## amorphous InGaZnO4, O atom (bonded to 1 In and 2 Ga; 3.90 Å from the defect) at an O vacancy (charge +2; the missing O was bonded to 1 In, 2 Ga and 1 Zn; nearest metals In at 2.3 Å, Zn at 2.3 Å, Ga at 2.4 Å, Ga at 2.7 Å and Ga at 2.9 Å)
LAK on r2SCAN geometries results
remark: such values missed their lab check; a learned potential made the glass; includes a lasting rearrangement of the glass
quadrupole coupling C_Q of ¹⁷O: 5.24 MHz

## amorphous In-Zn-O with In:Zn = 1:3, O atom (bonded to 2 In and 3 Zn; 2.58 Å from the defect) at an O vacancy (charge 0; the missing O was bonded to 2 In and 2 Zn; nearest metals Zn at 1.5 Å, In at 1.9 Å, In at 2.4 Å, Zn at 2.6 Å and Zn at 3.0 Å)
DFT-r2SCAN results
remark: such values missed their lab check; a learned potential made the glass; it may ionize in a larger cell; includes a lasting rearrangement of the glass
quadrupole coupling C_Q of ¹⁷O: 1.63 MHz
field-gradient asymmetry η: 0.14